Computed values

Task: estimate the LDA result for the (100) facet of NiPtMo (#44) (6.7 Å thick layer) (remark: doubtful: it includes the strain energy of another functional's geometry).
Answer: surface energy 3.3 J m⁻²

Q: What does PBEsol give for the (100) facet of MoWSi₄ (#12) (15.6 Å thick layer)?
A: The surface energy is 2.7 J m⁻².

Task: estimate the PBE result for the (11-20) surface of GaAlB2N4 (P3m1) (7.2 Å film).
Answer: surface energy 0.7 J m⁻²

Q: What does PET-OMat-S (machine-learned potential) give for the (001) facet of AlCo (#12) (7.8 Å thick layer)?
A: The surface energy is 1.9 J m⁻².

Task: estimate the MACE-MPA-0 (machine-learned potential) result for the (110) surface of HfTa2Mo2C5 (C2/m) (11.9 Å film).
Answer: surface energy 2.7 J m⁻²

Q: What does AM05 give for the (001) surface of KNiS2 (C2/c) (7.6 Å film)?
A: The surface energy is 0.6 J m⁻².

Task: estimate the MACE-MPA-0 (machine-learned potential) result for the (010) facet of InSb (#59) (14.6 Å thick layer).
Answer: surface energy 0.3 J m⁻²

Task: estimate the r²SCAN result for the (100) facet of rutile VO₂ (4.6 Å thick layer) (remark: doubtful: it includes the strain energy of another functional's geometry).
Answer: surface energy 1.0 J m⁻²